Q: What does r²SCAN give for In₂Te (space group P3̄m1, #164)?
A: The calculated density is 6.35 g/cc, the atomization energy per atom is 2.64 eV/atom and the density of states at the Fermi level is 0.29 per eV per atom.
Experiment gives In2Te (phase not stated) a density of 6.47 g/cm³.